Task: estimate the DFT-LDA result for a freestanding sheet of 2H-VSe2 (1 monolayer).
Answer: net magnetic moment μ 0.33 μ_B/atom

Q: What does GGA-PBEsol give for FeCoPt2 intermetallic (Cm)?
A: The net magnetic moment μ is 1.36 μ_B/atom.

Task: estimate the r²SCAN result for a (100)-oriented film of Fe4Pd4Ni5 intermetallic (thickness ≈ 9 Å, indices referred to the ordered cell, Mn substituted for the outermost Fe).
Answer: net magnetic moment μ 1.44 μ_B/atom

Q: What does HISS give for dhcp FeH(11-20) surface (3.9 Å thin film) (remark: doubtful: the cells may be in different spin or electronic states, so their differences needn't come from the stated change)?
A: The net magnetic moment μ is 1.46 μ_B/atom.

Task: estimate the HSE result for the (010) surface of Co2PdNi3 (C2/m) (11.4 Å film).
Answer: net magnetic moment μ 1.19 μ_B/atom

Task: estimate the r²SCAN result for SrEuAg2Cu2Ge4 (C222).
Answer: net magnetic moment μ 0.68 μ_B/atom

Task: estimate the HISS result for the (10-10) surface of Y6MnSn2 (P-62m) (7.0 Å film).
Answer: net magnetic moment μ 0.04 μ_B/atom

Q: What does DFT-LDA give for MnCrIr6 intermetallic (P-6m2)?
A: The net magnetic moment μ is 0.27 μ_B/atom.